First-principles data

MgSiAs2(001) on Si(100), fit 3
functional: r2SCAN+rVV10
remark: this method missed its lab check
VBM of MgSiAs2 relative to Si: -0.55 eV
CBM of MgSiAs2 relative to Si: 0.15 eV

Fm-3m RbH(100) on I-4m2 KGa3(112)
functional: r2SCAN+rVV10 with HSE06 band edges
VBM of RbH relative to KGa3: -2.39 eV
CBM of RbH relative to KGa3: 0.99 eV

AlInP2(100) [zincblende (110)] on cubic CdS(110)
functional: r2SCAN+rVV10 with HSE06 band edges
remark: not checked against measurements
VBM of AlInP2 relative to CdS: 0.81 eV
CBM of AlInP2 relative to CdS: 0.88 eV

rhombohedral LaAlO3(11-20) on AlInAs2(100) [zincblende (110)]
functional: r2SCAN+rVV10 with HSE06 band edges
VBM of LaAlO3 relative to AlInAs2: -3.45 eV
CBM of LaAlO3 relative to AlInAs2: 0.39 eV

MgSiN2(010) on CuInSe2(101)
functional: r2SCAN+rVV10 with HSE06 band edges
VBM of MgSiN2 relative to CuInSe2: -1.41 eV
CBM of MgSiN2 relative to CuInSe2: 3.44 eV

Pnma BeAl2O4(100) on P21/c Pb2O3(10-1)
functional: r2SCAN+rVV10 with HSE06 band edges
VBM of BeAl2O4 relative to Pb2O3: -0.31 eV
CBM of BeAl2O4 relative to Pb2O3: 6.11 eV

Pnma Sb2S3(100) on I4mm BaSrTi2O6(100) [perovskite (110)]
functional: r2SCAN+rVV10 with HSE06 band edges
VBM of Sb2S3 relative to BaSrTi2O6: 0.95 eV
CBM of Sb2S3 relative to BaSrTi2O6: -0.57 eV

NbO2(100) on SrZnO2(001)
functional: r2SCAN+rVV10 with HSE06 band edges
VBM of NbO2 relative to SrZnO2: 1.97 eV
CBM of NbO2 relative to SrZnO2: -0.37 eV

AlInP2(112) [zincblende (110)] on CuInSe2(110), fit 2
functional: r2SCAN+rVV10 with HSE06 band edges
remark: not checked against measurements
VBM of AlInP2 relative to CuInSe2: -0.43 eV
CBM of AlInP2 relative to CuInSe2: 1.01 eV

GdInO3(10-10) on Ag2GeS3(010)
functional: r2SCAN+rVV10 with HSE06 band edges
remark: 4f levels left out
VBM of GdInO3 relative to Ag2GeS3: -1.67 eV
CBM of GdInO3 relative to Ag2GeS3: 0.25 eV

monoclinic Al2O3(100) on HgCdTe2(001) [zincblende (100)]
functional: r2SCAN+rVV10 with HSE06 band edges
VBM of Al2O3 relative to HgCdTe2: -3.01 eV
CBM of Al2O3 relative to HgCdTe2: 3.20 eV

AlGaAs2(112) [zincblende (110)] on Si3Ge(112) [diamond structure (110)]
functional: DFT-HSE06
remark: not checked against measurements
VBM of AlGaAs2 relative to Si3Ge: -0.41 eV
CBM of AlGaAs2 relative to Si3Ge: 0.51 eV

YPtSb(110) on SrN2O6(110)
functional: r2SCAN+rVV10 with HSE06 band edges
VBM of YPtSb relative to SrN2O6: 5.26 eV
CBM of YPtSb relative to SrN2O6: 0.13 eV

trigonal Si3N4(10-10) on SrMg2As2(0001)
functional: r2SCAN+rVV10 with HSE06 band edges
VBM of Si3N4 relative to SrMg2As2: -2.03 eV
CBM of Si3N4 relative to SrMg2As2: 2.26 eV

hexagonal GaN(10-10) on trigonal SiO2(10-10)
functional: r2SCAN+rVV10 with HSE06 band edges
VBM of GaN relative to SiO2: 1.84 eV
CBM of GaN relative to SiO2: -2.82 eV
measured: the interface of GaN with SiO2: valence band offset 2.4 eV (GaN's edge is the higher, ALD film, XPS), conduction band offset 3.6 eV (SiO2's edge is the higher, plasma oxidation of Si, XPS)

Ga2AsP(001) [zincblende (100)] on MgIn2S4(100)
functional: r2SCAN+rVV10 with HSE06 band edges
VBM of Ga2AsP relative to MgIn2S4: 1.98 eV
CBM of Ga2AsP relative to MgIn2S4: 1.01 eV